First-principles data

* Mg substituting for Al at the Σ3 (112)[1-10] symmetric tilt grain boundary in CsCl-type NiAl, one solute atom per 0.80 nm²: RPBE (remark: not checked against measurements) segregation energy from a substitutional site in bulk NiAl (negative if bound) (most stable site) -0.08 eV